Computed values

Task: estimate the r2SCAN ΔSCF on r2SCAN+rVV10 geometries result for an S atom (in C2H5S; bonded to C, and to Al of the surface; accepting 2 H bonds from O) of reacted EtSH (split into C2H5S (on Al) and H (on O)) on hydroxylated α-Al2O3(1-102) (4.1 terminal OH/nm², 4.1 bridging OH/nm²) (coverage 0.82 per nm²) (remark: not checked against measurements; other products may be lower).
Answer: S 2p3/2 core-level shift relative to S bonded to H and C in gas-phase ethanethiol -2.39 eV, initial-state part of the S 2p3/2 shift (relative to S bonded to H and C in gaseous EtSH) -0.74 eV and final-state (screening) part of the S 2p3/2 shift (relative to S bonded to H and C in gaseous EtSH) -1.65 eV